First-principles data

According to DFT (PBEsol), Ta2MnFe3 in P63/mmc (remark: the magnetic order is undecided) has a largest atomic moment of 0.94 μB, a magnetisation of 0.00 T and a size of the spin polarisation at Fermi level of 0.00 %.
At the hybrid DFT (HSE06) level, La3VO6 in Cmc21 shows a largest atomic moment of 1.44 μB, a magnetisation of 0.15 T and a lead of parallel spins over the best other order of 0.0 meV per magnetic atom.
At the r²SCAN+U level, FeIrO4 in No. 65 shows a largest atomic moment of 3.91 μB, a magnetisation of 0.00 T, a size of the spin polarisation at Fermi level of 0.00 % and a lead of parallel spins over the best other order of -5 meV per magnetic atom.
According to DFT (r2SCAN), FeBe in P4/mmm has a largest atomic moment of 2.38 μB, a size of the spin polarisation at Fermi level of 48 % and a lead of parallel spins over the best other order of 58 meV per magnetic atom.
At the DFT (r2SCAN) level, MgCoZn in Imma shows a largest atomic moment of 1.53 μB, a magnetisation of 0.00 T, a size of the spin polarisation at Fermi level of 0.00 % and a lead of parallel spins over the best other order of -5 meV per magnetic atom.
According to hybrid DFT (HSE06), ZnNi9O10 in No. 2 has a largest atomic moment of 1.69 μB, a magnetisation of 0.13 T and a lead of parallel spins over the best other order of -94 meV per magnetic atom.
According to DFT (r2SCAN), Hf2Be3 in No. 63 (remark: the magnetic order is undecided) has a largest atomic moment of 0.16 μB, a magnetisation of 0.07 T, a size of the spin polarisation at Fermi level of 8 % and a lead of parallel spins over the best other order of 0.0 meV per magnetic atom.
At the DFT (r2SCAN) level, Ca5V3O12 in No. 62 (remark: the magnetic order is undecided) shows a largest atomic moment of 0.35 μB, a magnetisation of 0.04 T, a size of the spin polarisation at Fermi level of 100 % and a lead of parallel spins over the best other order of 0.0 meV per magnetic atom.
At the DFT (r2SCAN) level, BaCrN2 in No. 122 shows a largest atomic moment of 1.64 μB, a magnetisation of 0.37 T, a size of the spin polarisation at Fermi level of 100 % and a lead of parallel spins over the best other order of 44 meV per magnetic atom.
At the r²SCAN+U level, CsBa2Cr2F11 in No. 139 shows a largest atomic moment of 2.39 μB, a magnetisation of 0.00 T and a lead of parallel spins over the best other order of -10 meV per magnetic atom.
At the DFT (r2SCAN) level, Mn3Zn5 in No. 65 (remark: the magnetic order is undecided) shows a largest atomic moment of 3.74 μB, a magnetisation of 0.38 T, a size of the spin polarisation at Fermi level of 12 % and a lead of parallel spins over the best other order of -1 meV per magnetic atom.
At the hybrid DFT (HSE06) level, Magnéli phase tetravanadium heptoxide shows a largest atomic moment of 1.47 μB, a magnetisation of 0.00 T and a lead of parallel spins over the best other order of -1 meV per magnetic atom.
In experiments on FeO2H (α (goethite), Pnma), the ordered moment is 4 μB (for Fe). In experiments on FeO2H (goethite, Pnma), the saturation magnetisation is 0.0025 T (weak parasitic ferromagnetism, approximate). According to r²SCAN+U+rVV10, lepidocrocite (iron(III) oxide-hydroxide) in No. 63 has a largest atomic moment of 3.96 μB, a magnetisation of 0.00 T and a lead of parallel spins over the best other order of -110.5 meV per magnetic atom.
At the DFT (r2SCAN) level, Lu3Mn4Ge4 in No. 71 shows a largest atomic moment of 3.57 μB, a magnetisation of 0.00 T, a size of the spin polarisation at Fermi level of 0.00 % and a lead of parallel spins over the best other order of -148.4 meV per magnetic atom.
At the r²SCAN+U+rVV10 level, sarcopside-type nickel orthophosphate (remark: the magnetic order is undecided) shows a largest atomic moment of 1.72 μB, a magnetisation of 0.17 T and a lead of parallel spins over the best other order of -5 meV per magnetic atom.
At the DFT (r2SCAN) level, EuScGe in No. 139 shows a largest atomic moment of 6.88 μB, a magnetisation of 0.00 T, a size of the spin polarisation at Fermi level of 0.00 % and a lead of parallel spins over the best other order of -29 meV per magnetic atom.
According to DFT (r2SCAN), Ti3Mn2In in No. 156 has a largest atomic moment of 3.44 μB, a magnetisation of 0.11 T and a size of the spin polarisation at Fermi level of 76 %.
According to r²SCAN+U, Mn2V3O8 in C2/m has a largest atomic moment of 4.15 μB, a magnetisation of 0.00 T and a lead of parallel spins over the best other order of -3 meV per magnetic atom.
According to DFT (r2SCAN), MnCoAl2 in I4/mmm has a largest atomic moment of 3.12 μB, a magnetisation of 0.00 T, a size of the spin polarisation at Fermi level of 0.00 % and a lead of parallel spins over the best other order of -50 meV per magnetic atom.
According to DFT (r2SCAN), Y6VO12 in R-3 has a largest atomic moment of 0.16 μB, a magnetisation of 0.05 T, a size of the spin polarisation at Fermi level of 100 % and a lead of parallel spins over the best other order of 13 meV per magnetic atom.
According to DFT (r2SCAN), CaMn2As2 in P-3m1 has a largest atomic moment of 4.05 μB, a magnetisation of 0.00 T and a lead of parallel spins over the best other order of -329 meV per magnetic atom.
According to hybrid DFT (HSE06), V2SiO5 in No. 2 (remark: the magnetic order is undecided) has a largest atomic moment of 1.54 μB, a magnetisation of 0.00 T and a lead of parallel spins over the best other order of -41 meV per magnetic atom.
According to hybrid DFT (HSE06), Al4V2O9 in No. 165 has a largest atomic moment of 1.53 μB, a magnetisation of 0.00 T and a lead of parallel spins over the best other order of -2 meV per magnetic atom.
At the DFT (r2SCAN) level, Mn2Al5 in No. 194 shows a largest atomic moment of 2.51 μB, a magnetisation of 0.00 T, a size of the spin polarisation at Fermi level of 0.00 % and a lead of parallel spins over the best other order of -34 meV per magnetic atom.